DFT results

## amorphous SiO2 with 4.1×10¹⁴ OH/cm², reaction O-H* + MoCp2H2 → O-MoH2(C5H5)* + CpH (MoCp2H2 = bis(cyclopentadienyl)dihydridomolybdenum), 10 Pa gas pressure, 1.45 nm² cell
transition-state theory on HSE06-D3(BJ)//r²SCAN+rVV10 results
remark: r2SCAN+rVV10 missed its lab check on sticking probabilities; one patch of a glass that a learned potential made; the adsorbed and transition states count from slightly different forms of the surface; the product can fall back, so it assumes a further step that takes 1 s; the reference surface relaxed to a lower form; the slab has a lower form; with estimated vibrations
log10(r_net / s⁻¹) per site at 150 °C, competing reactions neglected: -9.6
log10(r_net / s⁻¹) per site at 250 °C, competing reactions neglected: -8.0
log10(r_net / s⁻¹) per site at 350 °C, competing reactions neglected: -6.3
log10(r_net / s⁻¹) per site at 450 °C, competing reactions neglected: -5.0